First-principles data

4H-SiC [P63mc], B on Si's site, 4H polytype, hexagonal (h) Si site, charge -1 by HSE06 => radial distance R of the 4 nearest C atoms from B 1.77 Å, stretching force constant between boron and each of its 4 nearest carbon atoms 3.1 eV/Å²